crystal, space group, case, functional, remark, magnetic moment per atom [μB per atom]
praseodymium aluminum silicide (PrAl₂Si₂), P3̄m1, -, DFT-HSE06, -, 0.42
hafnium vanadium oxide (HfVO₄), Pmmm, -, DFT-HSE06, -, 0.17
Np-Ta-Rh compound Np₂TaRh₉, P3̄m1, -, DFT-PBEsol, -, 0.23
rubidium chromium iodide (RbCrI₃), C2/m, "(100) facet, slab thickness = 13.6 Å", DFT-HSE06, -, 0.80
manganese cobalt selenide (MnCoSe₂), P4̄m2, "isolated sheet, number of layers: 1", rVV10+SOC, doubtful, 0.32
V-Fe-Pt compound VFe₂Pt₂, -, "(001)-oriented film, approximately 8 Å in thickness, {110}-oriented in the parent tetragonal frame, nickel in place of the outermost platinum", DFT-PBEsol, doubtful, 0.81
Ti-Hg compound TiHg, P4/mmm, "(101) facet, slab thickness = 14.4 Å", vdW-DF-cx, doubtful, 0.44
FeRh4Si2, R-3m, -, rMS-RPBEl, -, 0.58